- (111) face of bare nickel, ordered monolayer of the phosphonic acid C2H7O3P (R-PO(OH)2 → RPO3H* + ½ H2, R = ethyl), 3.85 molecules per nm², 1 per cell: BEEF-vdW on rev-vdW-DF2 geometries (remark: not checked against measurements; uncertain by about 0.2 μB) change in the ferromagnetic slab's spin moment on coating 0.2 μB per molecule